Calculated properties

Task: estimate the DFT-r2SCAN result for Cs3ReO5 (space group Cmcm, no. 63).
Answer: main component Vzz of the EFG tensor at Re -42.1 ×10²¹ V/m², η of the EFG at Re 0.24, Re quadrupolar coupling constant CQ (absolute value) 1973 MHz and highest-frequency Re NQR line 585 MHz

Task: estimate the DFT-r2SCAN result for Mo2Fe3Co (space group P6_3/mmc, no. 194).
Answer: main component Vzz of the EFG tensor at Mo -2.21 ×10²¹ V/m², η of the EFG at Mo 0.00, Mo quadrupolar coupling constant CQ (absolute value) 1.18 MHz, highest-frequency Mo NQR line 0.353 MHz, main component Vzz of the EFG tensor at Fe -3.19 ×10²¹ V/m² and η of the EFG at Fe 0.26

Q: What does DFT-r2SCAN give for Sr3Rh2Zn2 (space group Pbcm, no. 57)?
A: The main component Vzz of the EFG tensor at Rh is -7.53 ×10²¹ V/m² and the η of the EFG at Rh is 0.77.

Q: What does DFT-r2SCAN give for LuAlB4 (space group Pbam)?
A: The main component Vzz of the EFG tensor at Lu is -3.81 ×10²¹ V/m², the η of the EFG at Lu is 0.59, the Lu quadrupolar coupling constant CQ (absolute value) is 321 MHz, the highest-frequency Lu NQR line is 66.3 MHz, the main component Vzz of the EFG tensor at Al is 0.74 ×10²¹ V/m² and the η of the EFG at Al is 0.12.

Q: What does DFT-r2SCAN give for TiSn3O8 (space group Immm, no. 71)?
A: The main component Vzz of the EFG tensor at Ti is -2.68 ×10²¹ V/m², the η of the EFG at Ti is 0.59, the Ti quadrupolar coupling constant CQ (absolute value) is 16.0 MHz and the highest-frequency Ti NQR line is 3.31 MHz.

Q: What does DFT-r2SCAN give for SrNi4Sn6 (space group I-42m, no. 121)?
A: The main component Vzz of the EFG tensor at Sr is 5.40 ×10²¹ V/m², the η of the EFG at Sr is 0.00, the Sr quadrupolar coupling constant CQ (absolute value) is 39.8 MHz, the highest-frequency Sr NQR line is 6.63 MHz, the main component Vzz of the EFG tensor at Ni is -1.77 ×10²¹ V/m² and the η of the EFG at Ni is 0.36.

Task: estimate the DFT-r2SCAN result for Y2FePt3Ge4 (space group P-4m2).
Answer: main component Vzz of the EFG tensor at Y 3.86 ×10²¹ V/m², η of the EFG at Y 0.20, main component Vzz of the EFG tensor at Fe -2.98 ×10²¹ V/m² and η of the EFG at Fe 0.59

Task: estimate the DFT-r2SCAN result for ScV2Ga4 (space group I4/mmm, no. 139).
Answer: main component Vzz of the EFG tensor at Sc 3.08 ×10²¹ V/m², η of the EFG at Sc 0.00, Sc quadrupolar coupling constant CQ (absolute value) 16.4 MHz, highest-frequency Sc NQR line 3.51 MHz, main component Vzz of the EFG tensor at V -4.82 ×10²¹ V/m² and η of the EFG at V 0.00

Task: estimate the DFT-r2SCAN result for Ba2ZnSn2 (space group C2/m, no. 12).
Answer: main component Vzz of the EFG tensor at Zn -1.91 ×10²¹ V/m², η of the EFG at Zn 0.45, Zn quadrupolar coupling constant CQ (absolute value) 5.64 MHz and highest-frequency Zn NQR line 1.63 MHz

Q: What does DFT-r2SCAN give for Ti5Si2P (space group I4/mcm)?
A: The main component Vzz of the EFG tensor at Si is 2.35 ×10²¹ V/m², the η of the EFG at Si is 0.75, the main component Vzz of the EFG tensor at P is 1.73 ×10²¹ V/m² and the η of the EFG at P is 0.00.

Task: estimate the DFT-r2SCAN result for KTlSc2S4 (space group P-6m2, no. 187).
Answer: main component Vzz of the EFG tensor at K -3.04 ×10²¹ V/m², η of the EFG at K 0.00, K quadrupolar coupling constant CQ (absolute value) 4.44 MHz, highest-frequency K NQR line 2.22 MHz, main component Vzz of the EFG tensor at Tl -9.79 ×10²¹ V/m² and η of the EFG at Tl 0.00

Q: What does DFT-r2SCAN give for Sr3RhAu (space group P2_1/c, no. 14)?
A: The main component Vzz of the EFG tensor at Rh is 2.74 ×10²¹ V/m² and the η of the EFG at Rh is 0.94.

Task: estimate the DFT-r2SCAN result for Sc3Ni (space group Pnma, no. 62).
Answer: main component Vzz of the EFG tensor at Ni 6.04 ×10²¹ V/m², η of the EFG at Ni 0.61, Ni quadrupolar coupling constant CQ (absolute value) 23.7 MHz and highest-frequency Ni NQR line 12.6 MHz

Task: estimate the DFT-r2SCAN result for MnCoGa2 (space group P4/mmm, no. 123).
Answer: main component Vzz of the EFG tensor at Mn 4.31 ×10²¹ V/m², η of the EFG at Mn 0.00, Mn quadrupolar coupling constant CQ (absolute value) 34.4 MHz, highest-frequency Mn NQR line 10.3 MHz, main component Vzz of the EFG tensor at Co 8.00 ×10²¹ V/m² and η of the EFG at Co 0.00

Q: What does r²SCAN+U give for NaUO2F2 (space group P21/c)?
A: The main component Vzz of the EFG tensor at Na is -0.41 ×10²¹ V/m², the η of the EFG at Na is 0.18, the Na quadrupolar coupling constant CQ (absolute value) is 1.03 MHz and the highest-frequency Na NQR line is 0.519 MHz.

Task: estimate the DFT-r2SCAN result for BaLaCuO2(BO3) (space group P4bm, no. 100).
Answer: main component Vzz of the EFG tensor at B 2.71 ×10²¹ V/m², η of the EFG at B 0.03, B quadrupolar coupling constant CQ (absolute value) 2.66 MHz and highest-frequency B NQR line 1.33 MHz

Task: estimate the DFT-r2SCAN result for LaPt2Zn (space group R-3m, no. 166).
Answer: main component Vzz of the EFG tensor at La -8.86 ×10²¹ V/m², η of the EFG at La 0.00, La quadrupolar coupling constant CQ (absolute value) 44.1 MHz, highest-frequency La NQR line 9.46 MHz, main component Vzz of the EFG tensor at Zn 7.30 ×10²¹ V/m² and η of the EFG at Zn 0.00

Q: What does DFT-r2SCAN give for Am2CrGa6 (space group Fm-3m, no. 225)?
A: The main component Vzz of the EFG tensor at Am is 0.00 ×10²¹ V/m², the main component Vzz of the EFG tensor at Cr is 0.00 ×10²¹ V/m², the main component Vzz of the EFG tensor at Ga is -0.72 ×10²¹ V/m², the η of the EFG at Ga is 0.00, the Ga quadrupolar coupling constant CQ (absolute value) is 2.98 MHz and the highest-frequency Ga NQR line is 1.49 MHz.

Q: What does DFT-r2SCAN give for Mg6RhIn2 (space group P-62m, no. 189)?
A: The main component Vzz of the EFG tensor at Rh is 1.18 ×10²¹ V/m², the η of the EFG at Rh is 0.00, the main component Vzz of the EFG tensor at In is 11.0 ×10²¹ V/m², the η of the EFG at In is 0.00, the In quadrupolar coupling constant CQ (absolute value) is 205 MHz and the highest-frequency In NQR line is 34.1 MHz.

Task: estimate the r²SCAN+U result for SrMnF6 (space group R-3m, no. 166).
Answer: main component Vzz of the EFG tensor at Sr 1.12 ×10²¹ V/m², η of the EFG at Sr 0.00, Sr quadrupolar coupling constant CQ (absolute value) 8.28 MHz, highest-frequency Sr NQR line 1.38 MHz, main component Vzz of the EFG tensor at Mn -0.51 ×10²¹ V/m² and η of the EFG at Mn 0.00

Task: estimate the DFT-r2SCAN result for Sc2Pt4InGe (space group Amm2, no. 38).
Answer: main component Vzz of the EFG tensor at In 10.2 ×10²¹ V/m², η of the EFG at In 0.41, In quadrupolar coupling constant CQ (absolute value) 191 MHz, highest-frequency In NQR line 31.4 MHz, main component Vzz of the EFG tensor at Ge 6.60 ×10²¹ V/m² and η of the EFG at Ge 0.66

Q: What does DFT-r2SCAN give for Th6Mn23-type Lu6Fe23 (space group Fm-3m)?
A: The main component Vzz of the EFG tensor at Lu is 15.9 ×10²¹ V/m², the η of the EFG at Lu is 0.00, the Lu quadrupolar coupling constant CQ (absolute value) is 1340 MHz and the highest-frequency Lu NQR line is 287 MHz.

Task: estimate the DFT-r2SCAN result for Cu3Ge (copper germanide) (space group Pm-3m, no. 221).
Answer: main component Vzz of the EFG tensor at Cu -2.66 ×10²¹ V/m², η of the EFG at Cu 0.00, Cu quadrupolar coupling constant CQ (absolute value) 14.1 MHz, highest-frequency Cu NQR line 7.06 MHz and main component Vzz of the EFG tensor at Ge 0.00 ×10²¹ V/m²

Task: estimate the DFT-r2SCAN result for Mg2AgAu (space group P4/mmm, no. 123).
Answer: main component Vzz of the EFG tensor at Mg -0.02 ×10²¹ V/m², main component Vzz of the EFG tensor at Ag -0.39 ×10²¹ V/m² and η of the EFG at Ag 0.00